Computed values

| compound | symmetry | system | theory | remark | result |
|---|---|---|---|---|---|
| Si4As2O11 | P3m1 | - | r2SCAN+rVV10 | - | heat of formation -2.47 eV/atom |
| CaBe2O3 | Cmc21 | - | HSE06 | - | calculated Eg 6.51 eV |
| Co3CrI8 | C2/c | - | r2SCAN+U+rVV10 | - | largest altermagnetic band splitting 0.25 eV; mean altermagnetic band splitting 0.110 eV; energy by which the lowest altermagnetic ordering is favored over its best non-AM competitor 0.8 meV per magnetic atom |
| Li2Co2GeO5 | P-1 | - | r2SCAN+U | - | net magnetic moment μ 0.30 μB per atom |
| BaSr(CO3)2 | P21/m | - | r2SCAN | - | heat of formation -2.43 eV/atom |
| ZrBr | P21/m | - | PBE | - | ρ 5.22 g/cm³; energy relative to competing phases 135 meV/atom; atomisation energy per atom 4.67 eV/atom; DOS at EF 0.47 per eV per atom |
| SmMoO3 | Pnma | - | r2SCAN+U | 4f moments left out | net magnetic moment μ 0.00 μB per atom |
| LiTl2YCl6 | Fm-3m | - | HSE06 | - | calculated Eg 5.33 eV |
| Sr2CuTaO6 | Fm-3m | - | PBE | - | site magnetic moment (max.) 0.84 μ_B; magnetisation μ0M 0.00 T; lowest energy among non-FM spin configurations, referenced to FM -162 meV per magnetic atom |
| BaCdSi2O6 | C2/c | - | HSE06 | - | calculated Eg 5.40 eV |
| V5Mn4Cu | P4/mmm | - | r2SCAN | the magnetic order is undecided | net magnetic moment μ 0.00 μB per atom |
| CsLa2CuS4 | Cmcm | - | an optimally tuned hybrid (PBE-based, with a spin-orbit correction) | - | excess of the minimum direct energy gap over Eg as predicted by the optimally tuned hybrid 0.05 eV |
| SrFe2Si2 | I4/mmm | - | PBEsol | - | net magnetic moment μ 0.00 μB per atom |
| YbMg | Pm-3m | spin-paired calculation | PBE | - | average volume per atom 29.0 Å^3/atom |
| alpha-AgGaO2 | R-3m | - | AFQMC on cohesion (with the RPA's size correction) | - | atomisation energy per atom calculated with AFQMC 4.25 eV/atom; correlation share of E_coh 47 % |
| Eu3Pd4As4 | Pmmm | - | r2SCAN | - | ρ 8.58 g/cm³; energy relative to competing phases -12 meV/atom; atomisation energy per atom 4.17 eV/atom; DOS at EF 0.65 per eV per atom |